{"formula": "CrP2", "sg": "C2/m", "xc": "HSE03", "calculated band gap [eV]": 0.0}
{"formula": "Cu2HgSiS4", "sg": "Pmn21", "xc": "DD-r2SCANH", "calculated largest energy gap near the Fermi level [eV]": 1.591, "calculated E_LUMO − E_HOMO [eV]": 1.591}
{"formula": "PdBa2PH", "sg": "P21/m", "case": "(010) surface plane, t_film = 4.4 Å", "xc": "HSE", "film thickness measured between the outermost atomic centers [angstrom]": 2.913, "shortest nearest-neighbor distance [angstrom]": 1.682}
{"formula": "InAl3As3Sb", "sg": "Cm", "xc": "r²SCAN", "calculated direct gap E_g,dir [eV]": 1.211}
{"formula": "WTa2Zr2C5", "sg": "Cm", "case": "Al substituting for Zr (Al(Zr)) (site 2 of 2), 1 of 6 replaced", "xc": "GGA-PBEsol", "DOS near E_F (about ±0.4 eV) [states/eV per atom]": 0.280}
{"formula": "Fr5HF4", "sg": "I4/m", "xc": "GGA-PBEsol", "ΔH_f [eV/atom]": -2.1}
{"formula": "Pt3Ir", "sg": "P4/nmm", "case": "(100) surface plane, t_film = 6.9 Å", "xc": "r²SCAN", "calculated band gap [eV]": 0.0}
{"formula": "Al2NiIr2Ru3", "sg": "P4/mmm", "case": "(110) surface plane, t_film = 9.6 Å", "xc": "GGA-PBEsol", "surface formation energy [J/m^2]": 2.8}
{"formula": "D019 Ir3W", "case": "Rh substituting for Ir (Rh(Ir)), 1 of 18 replaced", "xc": "r2SCAN+SOC", "DOS near E_F (about ±0.4 eV) [states/eV per atom]": 0.559}
{"formula": "NiRhP", "sg": "P31m", "case": "S substituting for P (S(P)) (3-fold site), 1 of 9 replaced", "xc": "r²SCAN", "substitutional energy [eV]": 1.0}
{"formula": "Ag5Pt7", "sg": "P2/m", "case": "(100) surface plane, t_film = 5.9 Å", "xc": "GGA-PBEsol", "DOS near E_F (about ±0.2 eV) [states/eV per atom]": 1.116}
{"formula": "Ag3PSe4", "sg": "Pmn21", "case": "Fe substituting for P, 1 in 4", "xc": "DFT-LDA", "total spin magnetic moment of the cell [μB]": 3.019, "largest on-site spin moment [μB]": 2.816}